DFT results

According to PET-OMAD-S (machine-learned potential), Cu2SiSe3 [Cc, no. 9] has an average volume per atom of 20 Å^3/atom. At the PBEsol level, orthorhombic LaTaO4 shows a ΔHf of -3.3 eV per atom. At the r2SCAN level, a (001)-oriented Sc3Ir2Ga4 surface [C2/m, no. 12] (film 13.9 angstroms in thickness) shows a γ_surf of 1.5 J m-2. At the r2SCAN level, sulfur at the oxygen position in Ra2YOsO6 [Fm-3m, no. 225] (1-in-18 replacement) (remark: not the ground state) shows an energy of substitution of 3.4 eV. At the r2SCAN level, Mg3Cd3S2Se4 [P3m1, no. 156] shows a lattice parameter along the a axis of 4.220 Å and a c lattice constant of 20.52 Å. At the r2SCAN+SOC level, a (110)-oriented Zr2AuAg surface [P4mm, no. 99] (film 4.9 angstroms in thickness) shows a γ_surf of 1.5 J m-2. At the PBEsol level, aluminum at the gallium position in TiNb6Ga [Amm2, no. 38] (1-in-4 replacement) shows an energy of substitution of 0.2 eV. According to PBEsol+DMFT, a neutral Ca vacancy in CaMnNiP2 [I-4m2] (25-atom cell) has a maximum dynamically screened moment of a d shell in the paramagnetic state of 0.717 μ_B and a maximum instantaneous local moment of a d shell of 2.048 μ_B. According to vdW-DF3-opt1, Na2Cd2PSb [Cm, no. 8] has a calculated electronic band gap of 0.0 eV. According to r2SCAN+SOC, the (110) surface of La8Ag2Al [C2/m] (14.8 Å film) has an electronic density of states near the Fermi level (within about 0.2 eV) of 1.114 states/eV per atom. According to r2SCAN, silicon at the carbon position in Ta3AlC2 MAX phase (1-in-16 replacement) has a lattice parameter along the a axis of 3.112 Å, a c lattice constant of 19.27 Å, an average distance from the impurity site to the 6 nearest atoms of 2.364 Å and a relative variation of the volume per atom of 1.958 %. According to vdW-DF3-opt2, RuRh3 [I4/mmm, no. 139] (remark: doubtful: it includes the strain energy of another functional's geometry) has a ΔHf of 0.0 eV per atom. At the r2SCAN-L level, Mo3GeSi5 [Imm2, no. 44] (remark: doubtful: it includes the strain energy of another functional's geometry) shows a ΔHf of -0.3 eV per atom. At the r2SCAN+rVV10 level, a neutral tin vacancy defect (site 2 of 5) in Sn5Ge3Si4 [Pm, no. 6] (24-atom host supercell, chemical potentials taken from the elemental phases) shows a defect formation enthalpy ΔHf of 1.8 eV. At the PBEsol level, the (110) surface of FePd3Cu [Cmcm] (7.6 Å film) shows a total magnetic moment per atom of 0.8 μB per atom. According to r2SCAN+SOC, Li substituting for Zn in Ru2ZnAl3 [P4/mmm] (1 in 4) has an energy of substitution of -0.1 eV. At the HSE06 level, Sr2TeSe5 [Cmm2, no. 35] shows a ΔHf of -1.1 eV per atom. At the r2SCAN level, a (11-20)-oriented Hg2Zn2S3Te surface [P3m1, no. 156] (film 4.0 angstroms in thickness) shows an avg. NN distance rNN of 2.352 Å, a separation of the film's two opposite outermost atomic planes of 3.300 Å and a shortest interatomic distance of 2.242 Å. At the GAM level, a neutral Cu vacancy (site 2 of 4) in Cu9ZnGa2 [P4/mmm] (48-atom cell) shows an electronic density of states near the Fermi level (within about 0.4 eV) of 0.284 states/eV per atom. At the PBEsol level, selenium at the chlorine position in KAgOsCl6 [P312, no. 149] (1-in-18 replacement) shows an energy of substitution of 1.4 eV. According to HSE06, NbMo2C3 [P-62c, no. 190] has a ΔHf of -0.2 eV per atom. According to HSE06, BaSbAsP [C2, no. 5] (remark: doubtful: it includes the strain energy of another functional's geometry) has a ΔHf of -0.7 eV per atom. According to PBEsol, Sn2Ge3SiN8 [Imm2] has a calculated widest gap in the density of states around EF of 0.976 eV and a calculated ε(lowest unoccupied) − ε(highest occupied) of 0.976 eV. According to PBE0, copper at the silver position in AgNO3 [R-3c, no. 167] (1-in-6 replacement) has a calculated widest gap in the density of states around EF of 2.840 eV and a calculated ε(lowest unoccupied) − ε(highest occupied) of 2.840 eV.